Calculated properties

Fr2Pu3O8(TeO3)2 [P-1] was studied in r²SCAN+U, where its sizes of spin moments (with spin-orbit coupling, Pu) equals 1.56 μB and its net spin moment (with spin-orbit coupling) equals 5.63 μB per formula unit.

Within DFT-r2SCAN, rhombohedral Ba2Ir3LaO12 [R-3m] is found to have a sizes of spin moments (with spin-orbit coupling, Ir) of 0.63 μB.

TaFeRh6 [P4/mmm] was studied in DFT-r2SCAN, where its sizes of spin moments (with spin-orbit coupling, Fe) equals 3.42 μB, its sizes of spin moments (with spin-orbit coupling, Rh) equals 0.15 μB and its net spin moment (with spin-orbit coupling) equals 4.02 μB per formula unit.

trigonal BiCrO6U [P-31c] was studied in r²SCAN+U, where its sizes of spin moments (with spin-orbit coupling, Cr) equals 2.39 μB.

tetragonal B4CeOs4 [P4_2/n] was studied in DFT-r2SCAN, where its sizes of spin moments (with spin-orbit coupling, Ce) equals 0.36 μB.

triclinic Ag2Br5Np [P1] was studied in r²SCAN+rVV10, where its sizes of spin moments (with spin-orbit coupling, Np) equals 3.61 μB and its net spin moment (with spin-orbit coupling) equals 3.88 μB per formula unit.

Within DFT-r2SCAN, monoclinic Cu2NiSe4Sn [C2] is found to have a sizes of spin moments (with spin-orbit coupling, Ni) of 1.18 μB.

Within DFT-r2SCAN, tetragonal CoGe2IrLa [I-4m2] is found to have a sizes of spin moments (with spin-orbit coupling, Co) of 1.27 μB.

monoclinic La2LiO6W [P2_1/c] was studied in r²SCAN+U, where its sizes of spin moments (with spin-orbit coupling, W) equals 0.40 μB.

Within DFT-r2SCAN, tetragonal B4NiU [I4/mmm] is found to have a sizes of spin moments (with spin-orbit coupling, U) of 1.47 μB.

Within r²SCAN+U, FrRa2Co2F9 [R3m] is found to have a sizes of spin moments (with spin-orbit coupling, Co) of 2.61 μB.

trigonal Eu2PbS3 [P-3m1] was studied in r²SCAN+rVV10, where its sizes of spin moments (with spin-orbit coupling, Eu) equals 6.75 μB and its net spin moment (with spin-orbit coupling) equals 13.93 μB per formula unit.